{"compound": "amorphous InGaZnO4 (cooled at 3 K/ps)", "system": "O atom (bonded to 2 In and 1 Zn at 1.86 to 2.10 Å), defect-free, quenched sample 8", "method": "r2SCAN with semicore states", "remark": "such values missed their lab check; a learned potential made the glass", "quadrupole coupling C_Q of ¹⁷O [MHz]": 4.24}